DFT results

Crystal & Space group & System & Theory & Remark & ⁴⁷Ti principal hyperfine coupling constant (smallest in magnitude) [MHz] & ⁴⁷Ti principal hyperfine coupling constant (intermediate in magnitude) [MHz] & ⁴⁷Ti principal hyperfine coupling constant (largest in magnitude) [MHz] & Core contribution to A_iso(⁴⁷Ti) [MHz] \\
\hline
wurtzite AlN & - & substitutional Ti on the Al site (Ti_Al), charge -1, spin 1, about C3v symmetry, nucleus: Ti with 4 N at 2.07 to 2.22 Å, part of the defect and with the most spin & HSE06 & transition-metal guests' couplings missed their lab check; much of the isotropic part may be the PAW potential's error; the orbital term is left out, and may be large & 23.8 & 36.9 & 36.9 & 45.9 \\
rutile TiO2 & P42/mnm & Al on Ti's site next to Ga on Ti's site, charge -1, spin 1/2, about C1 symmetry, nucleus: Ti with 6 O at 1.89 to 2.00 Å, 4.45 Å from the atom with the most spin & HSE06 & this charge is never the stable one & -0.36 & -0.38 & -0.85 & 0.01 \\
β-Ga2O3 & - & O–Ti defect pair (O_i–Ti_Ga), charge 0, spin 1/2, on the Ga site with 6 O at a mean 2.00 Å, about C1 symmetry, nucleus: Ti with 7 O at 1.92 to 2.22 Å, part of the defect, 1.93 Å from the atom with the most spin & HSE06 & transition-metal guests' couplings missed their lab check; this charge is never the stable one & 5.30 & 5.81 & 6.30 & -1.37 \\
MgO & Fm-3m & Ti on Mg's site next to a vacancy of O, charge 0, spin 1, about C4v symmetry, nucleus: Ti with 5 O at 2.14 to 2.27 Å, part of the defect and with the most spin & HSE06 & transition-metal guests' couplings missed their lab check; much of the isotropic part may be the PAW potential's error; the orbital term is left out, and may be large & 9.48 & 31.5 & 31.5 & 46.5 \\